First-principles data

[PBEsol on HSE06 geometries] corundum (Al2O3), Fe_i, charge 0, spin 1, about S6 symmetry, nucleus: Al with 6 O at 1.84 to 1.98 Å, 3.68 Å from the atom with the most spin, mean of 6 alike (remark: the isotropic part lacks core polarization): ²⁷Al Fermi contact coupling A_iso = 3.09 MHz, axial part b of the aluminum-27 hyperfine interaction (A∥ = A_iso + 2b) = 0.47 MHz
[B3LYP-D4/C-PCM] fifth transition state in the aqueous cleavage of the Si-O bond of SiF3-OSi(OH)3 (a cluster model of SiO2) by water (helped by NH3), 3 further explicit waters, etchant at 1 mol/L, associative path; at this point: Si-O breaks: interatomic distance r(Si-O) for the bond to the departing group = 2.442 Å, magnitude of the imaginary vibrational frequency = 50 cm⁻¹
[HSE06 on r²SCAN geometries] amorphous indium gallium zinc oxide with an atomic ratio of In:Ga:Zn = 1:1:4, Zn atom (bonded to 4 O; 2.61 Å from the defect) at interstitial H (charge -1; as H on metal; nearest metals Ga at 1.6 Å, Zn at 2.6 Å, Zn at 2.9 Å, Zn at 3.0 Å and Zn at 3.0 Å) (remark: such values missed their lab check; a learned potential made the glass; usually not the lowest form at this charge): C_Q (e²qQ/h) of ⁶⁷Zn = -24.6 MHz
[transition-state theory on optB88-vdW//r²SCAN+rVV10] Ru (0001), bare, reaction AlMe2(OiPr) → AlMe(OiPr)* + Me* (AlMe2(OiPr) = isopropoxodimethylaluminium) at a full inhibitor layer of bis(dimethylamino)dimethylsilane (bound by SiMe2(NMe2)2 → SiC6H17N2* + ½ H2; 1.9 per nm²), supercell area 1.57 nm², p_gas = 10 Pa (remark: not checked against measurements; from a constrained structure, not a true saddle; the inhibitors move aside, over an unknown barrier; the product can fall back, so it assumes a further step that takes 1 s; the top may be a constrained point on the way into the layer; with estimated vibrations): base-10 logarithm of the per-site net rate in s⁻¹ at 150 °C, assuming no competing reactions = -4.3, base-10 logarithm of the per-site net rate in s⁻¹ at 250 °C, assuming no competing reactions = -6.3, base-10 logarithm of the per-site net rate in s⁻¹ at 350 °C, assuming no competing reactions = -7.8
[LAK on r²SCAN geometries] amorphous indium gallium zinc oxide with an atomic ratio of In:Ga:Zn = 4:1:1, O atom (bonded to 4 In; 2.75 Å from the defect) at an O vacancy holding one H (charge +1; as H on metal; the missing O was bonded to 3 In and 1 Zn; nearest metals Zn at 1.9 Å, In at 2.1 Å, In at 2.2 Å, In at 2.4 Å and In at 3.6 Å) (remark: such values missed their lab check; a learned potential made the glass): C_Q(¹⁷O) = 1.63 MHz
[r2SCAN meta-GGA] Ge (Fd-3m), intrinsic stacking fault on (111), under 3% compressive strain along the plane's normal, counting the work against that constant stress: excess volume per unit fault area, ΔV/A = 0.048 Å
[harmonic transition-state theory on RPBE//rev-vdW-DF2] reaction ScHI2* + H* → ScI2* + H2* on the Al/Sc-terminated Al3Sc(111) surface (remark: the saddle is only one stage's, and another may be higher; DFT didn't follow the whole path): log₁₀(k1/s⁻¹), forward step, per site with θ = 1 for each adsorbed reactant, T = 200 °C = 5.4, log₁₀(k1/s⁻¹), forward step, per site with θ = 1 for each adsorbed reactant, T = 300 °C = 6.8, log₁₀(k1/s⁻¹), forward step, per site with θ = 1 for each adsorbed reactant, T = 400 °C = 7.8, common logarithm of the rate constant of the back reaction in s⁻¹ per site, at 300 °C and unit coverages = 9.8
[r2SCAN meta-GGA] amorphous-phase Ga2O3, Ga atom (bonded to 5 O; to 4 O without the defect; 2.37 Å from the defect) at interstitial H (charge -1; as a hydroxyl; nearest metals Ga at 2.4 Å, Ga at 2.4 Å, Ga at 2.5 Å, Ga at 2.8 Å and Ga at 3.2 Å) (remark: such values missed their lab check; a learned potential made the glass; metals trap two of the electrons, and in HSE06 such forms are almost never as stable as charge +1; includes a lasting rearrangement of the glass): NQCC C_Q for Ga-71 = 19.5 MHz, ηQ = 0.12
[B3LYP-D4/C-PCM with 12 explicit outer waters] [Ru(C2HO4)(H2O)5]2+ (solvent: water), octahedral, doublet, ligand bound by 1 carboxyl O, protonated at carboxyl O; ligand, in any protonation state: oxalate (remark: a structure keeps a stray imaginary mode): average Ru–O bond distance for coordinated carboxy groups = 2.048 Å, mean Ru–O(H2O) bond length = 2.050 Å, number of H-bonds donated by the solute to the outer waters = 10, number of H-bonds accepted by the solute from the outer waters = 3
[transition-state theory on CCSD(T)//PBE0-D3(BJ)] gas-phase reaction AsH2(NMe2) → AsH3 + MeN=CH2 (remark: not checked against measurements): log10 of the first-order rate coefficient at the high-pressure limit, in s⁻¹, at 200 °C = -24.3, log10 of the first-order rate coefficient at the high-pressure limit, in s⁻¹, at 300 °C = -17.7, log10 of the first-order rate coefficient at the high-pressure limit, in s⁻¹, at 400 °C = -13.1
[scalar-relativistic Hartree-Fock] isolated neutral F–Co atom pair, lowest state identified, atoms colliding head-on, vs. initial relative kinetic energy (remark: not checked against measurements): closest-approach distance at 1000 eV = 0.3937 Å, closest-approach distance at 3000 eV = 0.2487 Å
[PBEsol ΔSCF on r²SCAN+rVV10 geometries] pristine surface of amorphous InGaZnO4, O atom (in C2H3O2; bonded to C, and to Zn of the surface) of reacted acetic acid (split into C2H3O2 (on In and Zn) and H (on O)), coverage 0.86 × 10¹⁴ cm⁻² (remark: not checked against measurements; one small patch, and a learned potential made the glass; other products may be lower): O 1s binding energy shift relative to O bonded to C in gas-phase AcOH = -0.27 eV